Calculated properties

- a Si dangling bond (backed by three Si) near the interface of HfSiO4 on Si(001), 0.6 Å into the Si from interface 1, the upper (001) face of Si against HfSiO4, total charge 0, reaction: Si-H + H′2 → Si-H′ + HH′: HISS + transition-state theory with a kT/h prefactor (remark: one path at one site in one model; the same calculation in HSE06 missed its lab check) log10 of the zero-point-corrected forward rate per second (at 125 °C) -10.2, log10 of the zero-point-corrected forward rate per second (at 400 °C) -0.5, log10 of the zero-point-corrected reverse rate per second (at 125 °C) -10.1, log10 of the zero-point-corrected reverse rate per second (at 400 °C) -0.5